Simulation summary

CF3C(O)CC(O)CFO on Cu(111); rev-vdW-DF2; sum of net atomic Bader charges over the adsorbate: -1.19 e; adsorption-induced work function shift Δφ for a surface area of 1.41 nm² per adsorbate: 0.63 eV; wavenumber of the stiffest harmonic adsorbate mode: 1768 cm^-1
Co(cyclo[CCHCHCHCH]) adsorbed on Al/Co-terminated CoAl(110); rev-vdW-DF2; sum of net atomic Bader charges over the adsorbate: -0.68 e; adsorption-induced work function shift Δφ for a surface area of 0.91 nm² per adsorbate: -0.75 eV; wavenumber of the stiffest harmonic adsorbate mode: 3141 cm^-1
SiI4 adsorbed on single-layer MoS2 without a substrate, molecular adsorption, coverage 0.72 nm⁻²; r2SCAN+rVV10; adsorbate charge state from Bader charge analysis (net charge, electron gain negative): 0.05 e; adsorption-induced change in vacuum level, ΔE_vac: -0.10 eV
CH3CCHC(CH2)O adsorbed on Ni/Si-terminated NiSi(111); rev-vdW-DF2; sum of net atomic Bader charges over the adsorbate: -2.10 e; adsorption-induced work function shift Δφ for a surface area of 1.16 nm² per adsorbate: -0.48 eV; wavenumber of the stiffest harmonic adsorbate mode: 3059 cm^-1
Ti(NH)I3* on N/Ti-terminated TiN(100); rev-vdW-DF2; sum of net atomic Bader charges over the adsorbate: -0.91 e; adsorption-induced work function shift Δφ for a surface area of 1.07 nm² per adsorbate: 1.24 eV; wavenumber of the stiffest harmonic adsorbate mode: 3411 cm^-1
RuCl* on Al-terminated RuAl(100) precovered by CH3* at 5.6 nm⁻², cell cross-section 1.07 nm^2; rev-vdW-DF2; sum of net atomic Bader charges over the adsorbate: -1.63 e; ΔΦ_ads: -0.12 eV; wavenumber of the stiffest harmonic adsorbate mode: 245 cm^-1
Ru(acac)2(CO)2 adsorbed on Ru(0001) precovered with 15.7 Si per nm², 1.59 nm² cell, acac: acetylacetonate; rev-vdW-DF2 (remark: the search may have missed a lower arrangement of the layer); sum of net atomic Bader charges over the adsorbate: -0.06 e; ΔΦ_ads: 0.27 eV; wavenumber of the stiffest harmonic adsorbate mode: 3096 cm^-1
imidazole adsorbed on hydroxylated monoclinic HfO2(-111), with 2.3 terminal OH and 2.3 bridging OH per nm², coverage 0.76 per nm², intact; r2SCAN+rVV10; adsorbate charge state from Bader charge analysis (net charge, electron gain negative): 0.10 e; adsorption-induced change in vacuum level, ΔE_vac: -1.18 eV
MoO2Cl2 adsorbed on Si-terminated tetragonal MoSi2(112) precovered with 8.1 Cl per nm², 1.24 nm² cell; rev-vdW-DF2 (remark: the surface itself rearranges; the layer rearranges into a higher form than its reference, and a lower one may exist; it may split as it lands; the layer has a lower arrangement that the search missed; may include a further rebuilding of the surface); sum of net atomic Bader charges over the adsorbate: -2.79 e; ΔΦ_ads: -0.04 eV; wavenumber of the stiffest harmonic adsorbate mode: 725 cm^-1
CH2C(O)CHC(CH)O on Mo(111); rev-vdW-DF2; sum of net atomic Bader charges over the adsorbate: -2.10 e; adsorption-induced work function shift Δφ for a surface area of 1.2 nm² per adsorbate: 0.11 eV; wavenumber of the stiffest harmonic adsorbate mode: 2990 cm^-1
(CH3)3CN on Mo/N-terminated β-Mo2N(001); rev-vdW-DF2; sum of net atomic Bader charges over the adsorbate: -0.93 e; adsorption-induced work function shift Δφ for a surface area of 1.08 nm² per adsorbate: -0.46 eV; wavenumber of the stiffest harmonic adsorbate mode: 3004 cm^-1
SiH3(NMe2) adsorbed on Si(100)-(2×1), with one OH and one H on each dimer, and every OH on the same side of the row, molecular adsorption, coverage 0.85 nm⁻²; r2SCAN+rVV10; adsorbate charge state from Bader charge analysis (net charge, electron gain negative): 0.07 e; adsorption-induced change in vacuum level, ΔE_vac: -0.37 eV
CH on Rh(111) with 6.0 preadsorbed I atoms per nm², cell cross-section 1.01 nm^2; rev-vdW-DF2; sum of net atomic Bader charges over the adsorbate: -0.26 e; ΔΦ_ads: -0.02 eV; wavenumber of the stiffest harmonic adsorbate mode: 2960 cm^-1
Hf(NMe2)4 adsorbed on GaN(0001), with OH on three in four of the top Ga atoms and H2O on the rest, molecular adsorption, coverage 0.95 nm⁻²; r2SCAN+rVV10 (remark: the slab has an unscreened polarization field; the surface is metastable, as it has a lower form; at best metastable, as a reacted form is lower in r2SCAN+rVV10); adsorbate charge state from Bader charge analysis (net charge, electron gain negative): 0.06 e; adsorption-induced change in vacuum level, ΔE_vac: -0.28 eV
Cp adsorbed on Al-terminated θ-CuAl2(001) precovered with 10.9 Al per nm², cell cross-section 1.46 nm^2; rev-vdW-DF2; sum of net atomic Bader charges over the adsorbate: -0.77 e; ΔΦ_ads: -0.28 eV; wavenumber of the stiffest harmonic adsorbate mode: 3138 cm^-1
SiH2Br* on Si-terminated TaSi2(10-12); rev-vdW-DF2; sum of net atomic Bader charges over the adsorbate: -0.60 e; adsorption-induced work function shift Δφ for a surface area of 1.53 nm² per adsorbate: 0.08 eV; wavenumber of the stiffest harmonic adsorbate mode: 1523 cm^-1
RuO4/hydroxylated anatase TiO2(001), terminal OH density 4.7 nm⁻², molecular adsorption, coverage 0.78 nm⁻²; r2SCAN+rVV10 (remark: the real surface's reconstruction is left out); adsorbate charge state from Bader charge analysis (net charge, electron gain negative): -0.03 e; adsorption-induced change in vacuum level, ΔE_vac: -0.02 eV
W(NtBu)2(NMe2)2 adsorbed on Si0.5Ge0.5(100)-(2×1), with one H on each dimer atom, molecular adsorption, coverage 0.41 nm⁻²; r2SCAN+rVV10 (remark: one random arrangement of the alloy); adsorbate charge state from Bader charge analysis (net charge, electron gain negative): -0.02 e; adsorption-induced change in vacuum level, ΔE_vac: -0.05 eV
O2 adsorbed on non-crystalline SiO2 after drying, with strained, exposed Si atoms and 1.4 free OH per square nanometre, molecular adsorption, coverage 0.69 nm⁻²; r2SCAN+rVV10 (remark: one small patch, and a learned potential made the glass; the surface is metastable, as it has a lower form); adsorbate charge state from Bader charge analysis (net charge, electron gain negative): -0.01 e; adsorption-induced change in vacuum level, ΔE_vac: 0.02 eV; adsorbate spin magnetic moment from Hirshfeld partitioning (absolute value): 1.97 μB
CH4 adsorbed on fluorinated rutile SnO2(110), with 4.7 terminal F and 4.7 bridging F per nm², coverage 0.78 per nm², intact; r2SCAN+rVV10; adsorbate charge state from Bader charge analysis (net charge, electron gain negative): 0.02 e; adsorption-induced change in vacuum level, ΔE_vac: -0.09 eV
Ti(CH3CH(CH2)CH3)Br3 adsorbed on Al-terminated Al3Ti(110); rev-vdW-DF2; sum of net atomic Bader charges over the adsorbate: -1.66 e; adsorption-induced work function shift Δφ for a surface area of 1.4 nm² per adsorbate: 0.03 eV; wavenumber of the stiffest harmonic adsorbate mode: 2999 cm^-1
BCl3/In0.5Ga0.5As(110), clean surface, molecular adsorption, coverage 0.69 nm⁻²; r2SCAN+rVV10 (remark: the alloy is an ordered stand-in); adsorbate charge state from Bader charge analysis (net charge, electron gain negative): -0.50 e; adsorption-induced change in vacuum level, ΔE_vac: 0.35 eV
N2O on β-Si3N4(0001) with surface coverages of 6.0 NH2/nm² and 6.0 NH/nm², molecular adsorption, coverage 0.67 nm⁻²; r2SCAN+rVV10; adsorbate charge state from Bader charge analysis (net charge, electron gain negative): -0.02 e; adsorption-induced change in vacuum level, ΔE_vac: 0.05 eV
hexafluorobutadiene adsorbed on bare NiAl(110), molecular adsorption, coverage 1.08 nm⁻²; r2SCAN+rVV10 (remark: at best metastable, as a reacted form is lower in r2SCAN+rVV10); adsorbate charge state from Bader charge analysis (net charge, electron gain negative): -0.10 e; change in work function on adsorption (ΔΦ): -0.29 eV
AlMeCl2 adsorbed on bare α-Al2O3(0001), coverage 0.73 per nm², intact; r2SCAN+rVV10; adsorbate charge state from Bader charge analysis (net charge, electron gain negative): 0.05 e; adsorption-induced change in vacuum level, ΔE_vac: 0.12 eV
HBr adsorbed on 4H-SiC(0001), with one OH on each top Si atom, coverage 1.02 per nm², intact; r2SCAN+rVV10 (remark: an idealized termination); adsorbate charge state from Bader charge analysis (net charge, electron gain negative): -0.03 e; adsorption-induced change in vacuum level, ΔE_vac: 0.50 eV
AlCpI adsorbed on Al/Sc-terminated Al3Sc(111); rev-vdW-DF2; sum of net atomic Bader charges over the adsorbate: -0.56 e; adsorption-induced work function shift Δφ for a surface area of 1.16 nm² per adsorbate: -0.54 eV; wavenumber of the stiffest harmonic adsorbate mode: 3154 cm^-1
cyclo[C(CH2CH3)CH2CH2CH2CH2]* on Al/Ir-terminated IrAl(110); rev-vdW-DF2; sum of net atomic Bader charges over the adsorbate: -0.19 e; adsorption-induced work function shift Δφ for a surface area of 1.02 nm² per adsorbate: -0.70 eV; wavenumber of the stiffest harmonic adsorbate mode: 3013 cm^-1
AlH(N(CH3)3) adsorbed on Al-terminated γ-TiAl(110); rev-vdW-DF2; sum of net atomic Bader charges over the adsorbate: -0.39 e; adsorption-induced work function shift Δφ for a surface area of 1.37 nm² per adsorbate: -1.30 eV; wavenumber of the stiffest harmonic adsorbate mode: 3040 cm^-1
Hf(HI)NI2* on Hf/N-terminated HfN(100); rev-vdW-DF2; sum of net atomic Bader charges over the adsorbate: -0.97 e; adsorption-induced work function shift Δφ for a surface area of 1.03 nm² per adsorbate: 0.70 eV; wavenumber of the stiffest harmonic adsorbate mode: 1700 cm^-1
EtSH adsorbed on fluorinated bixbyite In2O3(111), with 3.4 bridging F per nm², molecular adsorption, coverage 0.56 nm⁻²; r2SCAN+rVV10; adsorbate charge state from Bader charge analysis (net charge, electron gain negative): 0.14 e; adsorption-induced change in vacuum level, ΔE_vac: -0.48 eV
CH3N(C)CHCN(CH2)CH3 on Co(0001); rev-vdW-DF2; sum of net atomic Bader charges over the adsorbate: -0.89 e; adsorption-induced work function shift Δφ for a surface area of 0.85 nm² per adsorbate: -1.71 eV; wavenumber of the stiffest harmonic adsorbate mode: 3085 cm^-1